Within r2SCAN ΔSCF on r2SCAN+rVV10 geometries, a Cl atom (bonded to Hf, and to Hf of the surface) of intact adsorbed HfCl4 on hydroxylated monoclinic HfO₂(001) surface (7.6 bridging OH/nm²) (at a coverage of 0.95/nm²) (remark: not checked against measurements; partly dissociated, with a bond stretched by over 18%) is found to have a chemical shift ΔE_b of the chlorine 2p3/2 binding energy relative to chlorine bonded to hafnium in HfCl₄ vapour of -2.81 eV, a Cl 2p3/2 BE shift, initial-state part (reference: Cl bonded to Hf in gas-phase HfCl₄) of -1.51 eV and a final-state effect on the Cl 2p3/2 core-electron binding energy shift from Cl bonded to Hf in gaseous HfCl₄ of -1.30 eV.

Within PBEsol ΔSCF on r2SCAN+rVV10 geometries, a Cl atom (bonded to 4 Cu of the surface) of reacted SiH2Cl2 (split into ClH2Si (on Cu) and Cl (on Cu)) on pristine copper (100) substrate (at a coverage of 0.99/nm²) (remark: not checked against measurements; other products may be lower) is found to have a Cl 2p3/2 binding energy shift relative to Cl bonded to Si in gas-phase SiH₂Cl₂ (work function of the adsorbate-free surface added) of -3.01 eV.